Calculated properties

lone Ag atom adsorbed on Al(111) with both in-plane lattice constants expanded by 3% by r²SCAN+rVV10 => place-exchange energy with a surface atom 0.176 eV